First-principles data

* vacant O site with 2 additional H near the a-SiO2/a-InGaZnO4 interface (model #2), distance from interface 1 into the amorphous InGaZnO4: 0.5 Å: DFT-HSE06 (remark: one site in one model; includes a wider rearrangement of the stack; a lower structure may be missing; the passivant doesn't stay bonded at the defect; a nearby site is lower; a lower state of another sort isn't counted; an unsure charge correction; not checked against measurements) binding energy (positive if bound) relative to 2 free H atoms (Fermi level at the VBM of amorphous InGaZnO4) 10.11 eV, binding energy (positive if bound) relative to 2 free H atoms (Fermi level at mid-gap of amorphous InGaZnO4) 7.49 eV